Q: What does r2SCAN + SOC give for Th2H2TeS2 [R-3m]?
A: The valence spin splitting is 0.00 meV, the valence spin splitting coefficient α is 0.00 eV Å, the conduction spin splitting is 0.00 meV and the conduction spin splitting coefficient α is 0.00 eV Å.

Q: What does r2SCAN + SOC give for MoNaKS4 [P21/m]?
A: The valence spin splitting is 0.00 meV, the valence spin splitting coefficient α is 0.00 eV Å, the conduction spin splitting is 0.00 meV and the conduction spin splitting coefficient α is 0.00 eV Å.

Task: estimate the r2SCAN + SOC result for RbYS4 [P4/nbm].
Answer: valence spin splitting 0.00 meV, valence spin splitting coefficient α 0.00 eV Å, conduction spin splitting 0.00 meV and conduction spin splitting coefficient α 0.00 eV Å

Task: estimate the r2SCAN + SOC result for C7H7LaN2O8 [P-1].
Answer: valence spin splitting 0.00 meV, valence spin splitting coefficient α 0.00 eV Å, conduction spin splitting 0.00 meV and conduction spin splitting coefficient α 0.00 eV Å